Task: estimate the LAK on r2SCAN geometries result for an O atom (of a hydroxyl; neighbours Zn at 1.96 Å (which has 3 O), Zn at 2.16 Å (5 O), In at 2.22 Å (3 O); H at 0.984 Å; 0.98 Å from the defect) at interstitial H (charge -1; as a hydroxyl; nearest metals Zn at 2.3 Å, Zn at 2.6 Å, In at 2.9 Å, In at 3.0 Å and In at 3.3 Å) in reduced-density amorphous InGaZnO<sub>4</sub> (ρ = 5.24 g cm⁻³) (remark: such values missed their lab check; a learned potential made the glass; metals trap two of the electrons, and in HSE06 such forms are almost never as stable as charge +1).
Answer: C_Q (e²qQ/h) of ¹⁷O -5.10 MHz and η<sub>Q</sub> 0.30

Q: What does LAK on r2SCAN geometries give for an O atom (bonded to 3 In; 3.48 Å from the defect) at an O vacancy (charge 0; the missing O was bonded to 2 In and 1 Ga; nearest metals Ga at 1.6 Å, In at 2.2 Å, In at 2.6 Å, Ga at 3.0 Å and In at 3.6 Å) in amorphous In-Ga oxide (In:Ga = 3:1) (remark: such values missed their lab check; a learned potential made the glass)?
A: The C_Q (e²qQ/h) of ¹⁷O is 5.06 MHz.